Simulation summary

[r2SCAN meta-GGA] Pt6NiIrSi8 (Cm): calculated density = 11.71 g/cc, average nearest-neighbor distance = 2.386 Å, unit-cell edge length a = 11.01 Å, cell parameter along the b axis = 7.131 Å, cell length c = 5.952 Å, interaxial angle β in the conventional cell = 90.09 °
[r2SCAN meta-GGA] hexagonal Au2AgSn3 (P-6m2, no. 187): calculated density = 10.32 g/cc, average nearest-neighbor distance = 2.825 Å, unit-cell edge length a = 4.362 Å, cell length c = 16.76 Å, average bond length from Ag to its 8 closest atoms = 2.865 Å
[DFT (PBE)] trigonal K3NaAu8 (P3m1, no. 156): calculated density = 10.33 g/cc, average nearest-neighbor distance = 3.029 Å, unit-cell edge length a = 5.724 Å, cell length c = 9.719 Å, average bond length from K to its 16 closest atoms = 3.446 Å, average bond length from Na to its 16 closest atoms = 3.413 Å
[DFT (PBEsol)] rhombohedral Co3PtPd8Ni4 (R3m, no. 160): calculated density = 11.64 g/cc, average nearest-neighbor distance = 2.549 Å, unit-cell edge length a = 2.660 Å, cell length c = 101.9 Å, average bond length from Co to its 12 closest atoms = 2.625 Å, average bond length from Pt to its 12 closest atoms = 2.726 Å
[DFT (PBE)] cubic Pb3SiGe4 (P-43m, no. 215): calculated density = 6.509 g/cc, average nearest-neighbor distance = 2.598 Å, unit-cell edge length a = 6.213 Å, average bond length from Si to its 4 closest atoms = 2.502 Å, average bond length from Pb to its 4 closest atoms = 2.759 Å
[DFT (PBEsol)] orthorhombic TiSn2O6 (C222, no. 21): calculated density = 3.221 g/cc, average nearest-neighbor distance = 1.861 Å, unit-cell edge length a = 5.958 Å, cell parameter along the b axis = 10.20 Å, cell length c = 6.470 Å, average bond length from Ti to its 4 closest atoms = 1.800 Å
[r2SCAN meta-GGA] monoclinic Cd4Mg2Zn2Se3Te5 (Pm, no. 6): calculated density = 5.109 g/cc, average nearest-neighbor distance = 2.634 Å, unit-cell edge length a = 7.657 Å, cell parameter along the b axis = 4.421 Å, cell length c = 14.66 Å, interaxial angle β in the conventional cell = 99.99 °
[DFT (PBEsol)] Hf4Zr2Ni3Pt3Ge6 (Pmm2): calculated density = 10.90 g/cc, average nearest-neighbor distance = 2.571 Å, unit-cell edge length a = 4.200 Å, cell parameter along the b axis = 4.205 Å, cell length c = 18.06 Å, average bond length from Zr to its 4 closest atoms = 2.569 Å
[r2SCAN meta-GGA] Bi7Si (Pm-3m): calculated density = 9.520 g/cc, average nearest-neighbor distance = 3.191 Å, unit-cell edge length a = 6.383 Å, average bond length from Si to its 6 closest atoms = 3.191 Å, average bond length from Bi to its 6 closest atoms = 3.191 Å
[DFT (PBE)] cubic Ru3Ir (Pm-3m, no. 221): calculated density = 14.73 g/cc, average nearest-neighbor distance = 2.703 Å, unit-cell edge length a = 3.823 Å, average bond length from Ir to its 12 closest atoms = 2.703 Å, average bond length from Ru to its 12 closest atoms = 2.703 Å
[DFT (PBEsol)] monoclinic Y2Al4InGaN8 (C2/m, no. 12): calculated density = 5.758 g/cc, average nearest-neighbor distance = 2.112 Å, unit-cell edge length a = 10.57 Å, cell parameter along the b axis = 6.239 Å, cell length c = 6.206 Å, interaxial angle β in the conventional cell = 124.9 °
[r2SCAN meta-GGA] orthorhombic YScAl2N4 (Pmmm, no. 47): calculated density = 4.585 g/cc, average nearest-neighbor distance = 2.184 Å, unit-cell edge length a = 3.137 Å, cell parameter along the b axis = 4.465 Å, cell length c = 6.305 Å, average bond length from Sc to its 6 closest atoms = 2.183 Å